Formula, Theory, Remark, Result
COOH* → CO₂* + H* on Rh(111), r2SCAN+rVV10//rev-vdW-DF2, the same calculation in rev-vdW-DF2 missed its lab check; the slab's lower magnetic state isn't used, transition-state energy relative to the adsorbed reactant 1.05 eV
CN* → C* + N* on Al/Co-terminated CoAl(110), rev-vdW-DF2, this method missed its lab check, transition-state energy relative to the adsorbed reactant 1.96 eV
the reaction Al(C2H5)I2* → Al(C2H5)I* + I* on Al-terminated θ-CuAl2(001), r2SCAN+rVV10//rev-vdW-DF2, the same calculation in rev-vdW-DF2 missed its lab check, "transition-state energy relative to the adsorbed reactant 0.22 eV; transition-state level on the energy profile, with the gas-phase reactant as zero -1.74 eV"
C₂H₆* → C₂H₅* + H* on the Si-terminated tetragonal MoSi₂(112) surface, optB88-vdW//rev-vdW-DF2, the same calculation in rev-vdW-DF2 missed its lab check, "transition-state energy relative to the adsorbed reactant 1.47 eV; transition-state level on the energy profile, with the gas-phase reactant as zero 1.18 eV"
AlH₂Cl* → AlHCl* + H* on W(110), r2SCAN+rVV10//rev-vdW-DF2, the same calculation in rev-vdW-DF2 missed its lab check, "transition-state energy relative to the adsorbed reactant 0.01 eV; transition-state level on the energy profile, with the gas-phase reactant as zero -3.85 eV"
elementary step C₂H₆* → 2CH₃* on the Ni(111) surface, optB88-vdW//rev-vdW-DF2, the same calculation in rev-vdW-DF2 missed its lab check, "transition-state energy relative to the adsorbed reactant 2.21 eV; transition-state level on the energy profile, with the gas-phase reactant as zero 1.91 eV"
the reaction CHCHCHCC* → CCHCHCC* + H* on Mo(111), r2SCAN+rVV10//rev-vdW-DF2, the same calculation in rev-vdW-DF2 missed its lab check, transition-state energy relative to the adsorbed reactant 0.73 eV
Cl abstraction from adsorbed cyclo[CH(SiCl₂)CHCHCHCH] giving adsorbed cyclo[CH(SiCl)CHCHCHCH] and adsorbed Cl on Ru/Si-terminated CsCl-type RuSi(110), optB88-vdW//rev-vdW-DF2, the same calculation in rev-vdW-DF2 missed its lab check, transition-state energy relative to the adsorbed reactant 0.67 eV